First-principles data

compound  case  theory  remark  ¹¹⁵In NMR quadrupolar coupling parameter C_Q [MHz]  EFG asymmetry parameter η
amorphous In-Ga oxide (In:Ga = 1:5)  In atom (bonded to 6 O; 3.63 Å from the defect) at interstitial H (charge -1; as H on metal; nearest metals Ga at 1.6 Å, Ga at 2.3 Å, Ga at 2.4 Å, Ga at 2.8 Å and Ga at 3.0 Å)  r²SCAN  such values missed their lab check, which had only other elements; a learned potential made the glass; usually not the lowest form at this charge; the sign means little, as η is near 1  158  0.94